silver indium sulfide in P3m1, trigonal, on the lattice of AgInSe2 by PBEsol (remark: doubtful: the average over energy may be far from the value at the Fermi level itself, and can even change the other way) → density of states within about 0.2 eV of the Fermi level 0.202 states/eV per atom
Sc6Sn2As in P-62m, hexagonal by r2SCAN → density of states within about 0.2 eV of the Fermi level 1.128 states/eV per atom
Ag5Zn4Al in P4/mmm by optB88-vdW → density of states within about 0.2 eV of the Fermi level 0.240 states/eV per atom
CuSnZn2O4 in Imm2, orthorhombic by r2SCAN+D3(BJ) → density of states within about 0.2 eV of the Fermi level 0.216 states/eV per atom
CaMgCu2Sb2 in P-3m1 by PBEsol+D3(BJ) → density of states within about 0.2 eV of the Fermi level 0.106 states/eV per atom
ZrIrZn5 in P4/mmm, tetragonal by PBEsol → density of states within about 0.2 eV of the Fermi level 0.381 states/eV per atom
TiTa2Mo6 in P-31m, trigonal by PBEsol → density of states within about 0.2 eV of the Fermi level 0.702 states/eV per atom
ordered Sn0.375Ge0.625 in P-43m, cubic by LDA → density of states within about 0.2 eV of the Fermi level 0.048 states/eV per atom
Y2Pt3PdGa2 in P3m1 by r2SCAN+SOC → density of states within about 0.2 eV of the Fermi level 0.493 states/eV per atom
V2O in P-3m1 by r2SCAN → density of states within about 0.2 eV of the Fermi level 0.660 states/eV per atom, mean Fermi velocity 2.551 10⁵ m/s
B2 NbRu in Pm-3m, cubic by rSCAN → density of states within about 0.2 eV of the Fermi level 1.588 states/eV per atom, mean Fermi velocity 3.304 10⁵ m/s
ordered MnSn0.5Ge0.5 in I4mm, tetragonal, +3% biaxial strain in the (001) plane, other dimensions held by rev-vdW-DF2 → density of states within about 0.2 eV of the Fermi level 0.864 states/eV per atom, mean Fermi velocity 1.289 10⁵ m/s
Ba4AlInSn2Bi2 in Pm, monoclinic by WC → density of states within about 0.2 eV of the Fermi level 0.152 states/eV per atom
CdZn5 in P-62m by r2SCAN → density of states within about 0.2 eV of the Fermi level 0.301 states/eV per atom
Nb3Mo3SnGe in R3 by PBEsol → density of states within about 0.2 eV of the Fermi level 0.403 states/eV per atom, shear modulus (Hill average) 108.2 GPa, Young's modulus (Hill average) 278.1 GPa, elastic constant C11 354.9 GPa, elastic constant C12 139.8 GPa, elastic constant C13 151.9 GPa
Y2ZrO2 in I4/mmm, tetragonal, on the lattice of La2ZrO2 by MS1 → density of states within about 0.2 eV of the Fermi level 0.887 states/eV per atom